Q: What does DFT (PBEsol) give for a neutral vacant fluorine site (5-fold site) in Fr₂ZnF₅ (P4/mmm, #123) (pure-element reservoirs, 32-atom supercell)?
A: The defect formation energy is 0.45 eV.

Task: estimate the r2SCAN+rVV10 result for a neutral Pt-on-Al antisite in SrPtAl2 (R-3m) (32-atom cell, from the pure elements) (remark: doubtful).
Answer: defect formation energy -0.31 eV

Task: estimate the r2SCAN+D3(BJ)-ATM result for a neutral vacant sulfur site (site 3 of 6) in MgCdZn₄S₆ (P3m1, #156) (pure-element reservoirs, 36-atom supercell).
Answer: defect formation energy 4.31 eV

Q: What does r2SCAN+D4 give for a neutral vacant indium site (site 4 of 4) in In₄Ga₄As₇Sb (Pm, #6) (pure-element reservoirs, 32-atom supercell) (remark: doubtful)?
A: The defect formation energy is 3.44 eV.

Q: What does hybrid DFT (HSE06) give for neutral antisite copper on the iron sublattice in TiFeCuAl (F4̄3m, #216) (pure-element reservoirs, 32-atom supercell) (remark: doubtful: it includes the strain energy of another functional's geometry)?
A: The defect formation energy is -1.45 eV.

Q: What does DFT (LDA) give for neutral antisite arsenic on the phosphorus sublattice (site 3 of 5) in InGa₇P₅As₃ (Pm, #6) (pure-element reservoirs, 32-atom supercell) (remark: doubtful: it includes the strain energy of another functional's geometry)?
A: The defect formation energy is 0.10 eV.

Q: What does r2SCAN-L give for a neutral Ge vacancy in HfCoGe (P4/nmm) (24-atom cell, from the pure elements) (remark: doubtful: it includes the strain energy of another functional's geometry)?
A: The defect formation energy is 3.15 eV.

Task: estimate the DFT (PBEsol) result for a neutral vacant carbon site (next to 6 Ta) in Ta₃Nb₃W₂C₄ (P3m1, #156) (pure-element reservoirs, 48-atom supercell).
Answer: defect formation energy 3.12 eV